DFT results

nitrogen adatom on the silicon-terminated NiSi2(111) surface by rev-vdW-DF2 → shortest adsorbate-to-substrate N–Si bond distance 1.76 Å, shortest adsorbate-to-substrate N–Ni bond distance 2.09 Å
model native oxide of Mo: a-MoO3, 4.1 OH nm⁻², full inhibitor layer of butanal (bound by butanal → C4H8O*), 1.46 nm² cell, 4.8 molecules per nm² by optB88-vdW//r2SCAN+rVV10 (remark: r2SCAN+rVV10 missed its lab check on layers' densities and losses; one patch of a glass that a learned potential made; some protons have moved; this layer may not form) → mean ΔE_r per molecule -0.67 eV, ΔE_rxn for re-adsorbing the most weakly bound molecule -0.64 eV
HCl-treated bixbyite Y2O3(111) (bare before treatment, 0.5 HCl/nm² adsorbed), reaction HCl(g) → HCl(surface, split or whole), 1.94 nm² cell by HSE06//r2SCAN+rVV10 (remark: not checked against measurements) → mean energy of reaction for building up this coverage from zero -3.23 eV
gadolinium-doped wurtzite AlN (33.3% of cation sites), (0001) film at 0% biaxial strain, one quasi-random Al32Gd16N48 cell, lowest unconstrained path found for polarization reversal in 48 formula units by DFT-PBEsol (remark: not checked against measurements) → transition-state energy for polarization switching, relative to the initial polar state 26.9 meV per formula unit
amorphous InGaZnO4 of low density (4.75 g/cm³), In atom (neighbours O at 2.10, 2.17, 2.19 and 2.20 Å; H at 1.75 Å; nearest metal Ga at 2.95 Å; 1.75 Å from the defect) at interstitial H (charge -1; as H on metal; nearest metals In at 1.7 Å, Ga at 2.8 Å, Ga at 3.5 Å and Zn at 3.7 Å) by r2SCAN ΔSCF (remark: not checked against measurements; a learned potential made the glass; usually not the lowest form at this charge; without the cell's charged background, about 0.2 eV higher per unit of positive charge) → XPS chemical shift ΔE_b of the In 3d level relative to its mean in the defect-free film -0.59 eV
gas-phase dissociation InH(OtBu) → In(OtBu) + H by ωB97M-V//ωB97X-D3(BJ) (remark: not checked against measurements) → BDE(0 K) 0.92 eV
gaseous acac, name: the neutral radical of the acetylacetonato ligand by ωB97M-V//ωB97X-D3(BJ) → O 2p contribution to the orbital from which the electron is removed in vertical ionisation 76 %, C 2p contribution to the orbital from which the electron is removed in vertical ionisation 18 %, root-mean-square radius of the orbital emptied on vertical ionisation 1.5 Å
quartz (SiO2) (#154), O-Sn pair (O(i)–Sn(Si)), charge +1, spin 1/2, about C1 symmetry, nucleus: O with 1 O at 1.32 Å and 1 Sn at 2.20 Å, part of the defect and with the most spin by DD-PBE0 on HSE06 geometries → isotropic ¹⁷O HFCC -66.4 MHz, oxygen-17 anisotropic hyperfine constant b, defined by A∥ = a + 2b -106 MHz, oxygen-17 quadrupole coupling constant (QCC) 15.6 MHz, local spin population from Voronoi analysis 0.606 electrons
H2 on the 2×1 reconstructed Ge(100) surface terminated by one H per dimer atom, coverage 0.78 per nm², intact by HSE06-D3//r2SCAN+rVV10 (remark: not checked against measurements) → adsorption energy E_ads (negative = exothermic) -0.09 eV
gas-phase abstraction Ru(cymene)(tmm) + H → Ru(cyclo[C(CH(CH2)(CH3))CHCHC(CH3)CHCH])(tmm) + H2, cymene: p-cymene, tmm: trimethylenemethane by ωB97X-D3(BJ) → Hirshfeld partial charge on the Ru atom of the first product 0.34 e, r(H-H) for the newly formed bond in product 2 0.76 Å, Mayer BO (new H-H bond, product 2) 1.00
gaseous BMe2(NSi2H6), name: (disilylamino)dimethylborane by B2GP-PLYP-D3(BJ)//ωB97X-D3(BJ) → vertical ionization energy 10.05 eV
amorphous Al2O3 surface bearing 7.2 OH groups per nm², bis(ethylbenzene)molybdenum adsorbed on a full inhibitor layer of acetic acid (bound by AcOH + OH* → C2H3O2* + H2O; 5.4 per nm²), less one molecule per cell,, 1.11 nm² cell by transition-state theory on optB88-vdW//r2SCAN+rVV10 (remark: not checked against measurements; one patch of a glass that a learned potential made; the reference layer relaxed to a lower form; the slab has a lower form; with estimated vibrations) → common logarithm of k_des in s⁻¹ for the molecularly adsorbed species leaving intact at 150 °C 8.5, common logarithm of k_des in s⁻¹ for the molecularly adsorbed species leaving intact at 250 °C 10.4, common logarithm of k_des in s⁻¹ for the molecularly adsorbed species leaving intact at 350 °C 11.7
diamond cubic Si (Fd-3m), B on Si's site next to Zn on Si's site, in its lowest form at each charge by DFT-HSE06 → lowest principal value of the defect elastic dipole, q = -1, Fermi energy at the valence-band maximum (expansion positive) -7.9 eV, middle of the three eigenvalues of the elastic dipole P, charge state q = -1, Fermi level pinned at the VBM, P > 0 for expansion -3.1 eV, highest principal component of the elastic dipole tensor, P_max (charge state -1, Fermi level at the valence band maximum, positive for expansion of the host) -3.1 eV
NiAl(110) at a terrace Cl density of 6.5 per nm², etch step *NiCl + *Cl → NiCl2(g) (the Ni is an adatom, and takes Cl from the terrace), 0.92 nm² cell by r2SCAN+rVV10 (remark: not checked against measurements; the open-shell product is less sure) → effective activation energy E_a,eff (largest uphill climb from any state to a later one, desorption included) 2.73 eV
organosilicate glass (SiCOH) with one methyl group to each Si (modelled as Si22C22O33H66), reaction Si-O + HF → Si-F + H-O of one molecule with one Si-O bond, at one 1.63 Å bond picked for a low product, with the attacked Si bonded to 3 O and 1 C, and the leaving O to 2 Si at an angle of 135° to the bond, in the product by r2SCAN+rVV10 (remark: the glass is a bond-switching model) → leaving-group distance d(Si–O_lg) at the attacked Si 3.72 Å, separation between the Si under attack and the incoming molecule's F 1.60 Å, distance of the transferred hydrogen atom from the molecule's fluorine atom 3.08 Å, distance between the leaving O and the transferred H 0.97 Å
monoclinic HfO2 (P21/c), C on O's site, on the O site with 4 Hf neighbours at a mean 2.20 Å, net spin 1 μB at charge -1 and 0 μB at charge -2 by HSE06 + one-dimensional multiphonon theory (remark: one charge is never the lowest (negative U); such values missed their lab check badly, and real capture can be far faster) → electron capture cross section by direct multiphonon emission at 300 K for the defect in charge state -1 1.6e-24 cm², electron capture cross section by direct multiphonon emission at 450 K for the defect in charge state -1 5.1e-23 cm², direct multiphonon rate coefficient for electron capture at T = 300 K into the defect with initial charge q = -1 1.5e-17 cm³/s
In-Ga-Zn oxide (amorphous, 5:1:3 metal atomic ratio), In atom (bonded to 6 O; 2.84 Å from the defect) at an O vacancy holding two H (charge +2; as one H on metal and a hydroxyl; the missing O was bonded to 3 In and 1 Zn; nearest metals In at 2.1 Å, In at 2.1 Å, In at 2.6 Å, Zn at 2.7 Å and In at 3.6 Å) by DFT-r2SCAN (remark: such values missed their lab check, which had only other elements; a learned potential made the glass; includes a lasting rearrangement of the glass) → ¹¹⁵In quadrupole coupling C_Q (eQV_zz/h) -194 MHz, asymmetry η_Q of the quadrupole coupling tensor 0.37
β-Si3N4 (P63/m), C on N's site next to interstitial H, charge -1, spin 1/2, on the N site with 3 Si at a mean 1.74 Å, about Cs symmetry, nucleus: H with 1 C at 1.11 Å, part of the defect, 4.66 Å from the atom with the most spin by DFT-HSE06 (remark: this charge is never the stable one) → eigenvalue of A(¹H) closest to zero 13.9 MHz, middle principal ¹H HFC value by magnitude 14.1 MHz, ¹H A-tensor principal component of greatest magnitude 16.6 MHz
amorphous Al2O3 on amorphous InGaZn4O7, Ga atom (bonded to 4 O at 1.83 to 1.95 Å; at the interface) in a stack by DFT-HSE06 (remark: one small model of the interface) → ground-state intrinsic atomic orbital charge q_IAO of Ga 1.13 e
Σ43 (761)[-111] symmetric tilt grain boundary in bcc W by DFT-r2SCAN → maximum interstitial hole radius (hole center to nearest nucleus) 2.04 Å
S substituting for Co at the Σ5 (310)[001] symmetric tilt grain boundary in fluorite CoSi2, 1.12 solute atoms per nm² by DFT-r2SCAN (remark: a lower structure may exist; a lower, rearranged form isn't counted) → smallest distance between an sulfur atom and any silicon atom 2.26 Å, smallest distance between an sulfur atom and any cobalt atom 2.28 Å, Bader charge of the S solute -1.13 e, dilation normal to the GB plane relative to the clean GB 0.02 Å
hydrogenated amorphous silicon carbonitride (a-SiCN:H, 39 at.% H, Si36N22C28H54 cell), reaction Si-N + H2 → Si-H + H-N of one molecule with one Si-N bond, at one 1.79 Å bond picked for a low transition state, with the attacked Si bonded to 1 N and 3 C, and the leaving N to 3 Si at angles of 106° and 115° to the bond by r2SCAN on r2SCAN+rVV10 geometries (remark: the same calculation in r2SCAN+rVV10 missed its lab check on reaction energies; the glass is a bond-switching model) → overall reaction energy from the free gas molecule and guest-free glass to the product (negative if downhill) 0.26 eV
Al(111) with a terrace H density of 0.9 per nm², etch step *Al + *H → AlH(g) (the Al is an adatom, and takes H from the terrace), 1.10 nm² cell by r2SCAN+rVV10 (remark: the saddle may be that of another motion) → ZPE correction to the activation energy -0.02 eV
antipolar orthorhombic (Pbca) HfO2 with Sc on 6.25% of the cation sites and Ta on 6.25% of the cation sites, stress-free, one quasi-random Hf28Sc2Ta2O64 cell by DFT-PBEsol (remark: not checked against measurements) → short lattice constant of the pseudocubic cell 4.979 Å, intermediate pseudocubic lattice parameter 5.037 Å, longest pseudocubic lattice parameter 5.207 Å